formula  symmetry  system  method  result
MgMn₂Sb₂ (magnesium manganese antimonide)  P3̄m1, #164  -  Boltzmann equation in r²SCAN  off-diagonal fraction κOD/κL at 300 K (BTE, r2SCAN) 8.71 %; mean relative phonon linewidth at 300 K (BTE, r2SCAN) 5.18 %
ordered GeSe₀.₅S₀.₅  P2₁/m, #11  -  Boltzmann equation in r²SCAN+rVV10  off-diagonal fraction κOD/κL at 300 K (BTE, r2SCAN) 2.00 %; lattice thermal conductivity anisotropy ratio κ_max/κ_min at 300 K (BTE, r2SCAN) 6.77; smallest principal value of the lattice thermal conductivity tensor at 300 K from the Boltzmann transport equation with r²SCAN 1.23 W m⁻¹ K⁻¹; mean relative phonon linewidth at 300 K (BTE, r2SCAN) 1.30 %; r2SCAN BTE lattice thermal conductivity at 300 K, averaged over x, y and z 4.24 W m⁻¹ K⁻¹
V5C2  C2/c  -  anisotropic Eliashberg theory in r²SCAN  anisotropic Migdal–Eliashberg critical temperature Tc calculated with r²SCAN 0.0 K
LaCo2Ge2  I4/mmm  (105) surface  r2SCAN  work function 3.40 eV
Mn₄RhS₈ (manganese rhodium sulfide)  R3m, #160  -  HSE06  computed band gap 0.00 eV
intermetallic Ti₂NbSn  Cmcm, #63  -  r2SCAN  mean interband contribution to Im ε between 800 and 2500 nm 38.1; ⟨σ_abs⟩/V over the 700–1350 nm band for a small sphere in H₂O 4.9 μm² per μm³; ⟨σ_abs⟩/V over the 400–700 nm band for a small sphere in H₂O 12.7 μm² per μm³
Sr₄Ta₆O₁₉ (strontium tantalum oxide)  I23, #197  -  DD-r²SCANH with spin-orbit coupling  computed band gap 4.77 eV
chalcopyrite-type CuPN₂  -  -  r²SCAN with independent particles and HSE06's gap  Abbe number Vd 28.6; spread in the absorption edge across light polarizations 0.40 eV; independent-particle electronic dielectric constant 5.29; theoretical maximum solar cell efficiency for a film 500 nm thick 0.1 %; α(589 nm) 0.00 per μm